Computed values

Mo₄Nb₃Ta (space group Pmmm, #47) | rSCAN (remark: doubtful: it includes the strain energy of another functional's geometry) | formation energy -0.14 eV/atom
Ga2Al3P2Sb3 (space group R3m), at 1.5 GPa | r²SCAN+SOC | volume 24.9 Å³/atom
Ti₈TaZrHf₂ (space group C2/m, #12) | SevenNet-l3i5 (machine-learned potential) | formation energy 0.01 eV/atom
V₃TiC₂N₂ (space group I4/mmm, #139) | PBEsol (remark: without LO-TO splitting) | highest zone-center phonon 662 cm-1